Crystal, Symmetry, System, Functional, Remark, Mean phonon-defect scattering rate from the force-constant change alone (2 THz) [ns⁻¹], Mean phonon-defect scattering rate from the force-constant change alone (3 THz) [ns⁻¹], Mean phonon-defect scattering rate from the force-constant change alone (4 THz) [ns⁻¹], Mean phonon-defect scattering rate from the force-constant change alone (6 THz) [ns⁻¹], Mean phonon-defect scattering rate from the force-constant change alone (8 THz) [ns⁻¹], Mean phonon-defect scattering rate from the force-constant change alone (12 THz) [ns⁻¹]
3C-SiC, F4̄3m, "interstitial As, 1E20 defects/cc, defect charge +5, free-carrier scattering off", PBEsol (partly with r2SCAN force constants) + T-matrix and Boltzmann transport, the same calculation in r2SCAN missed its lab check on dopants that give free carriers; the defect's scattering is probably a little low, 0.57, 3.9, 24, 140, 180, 290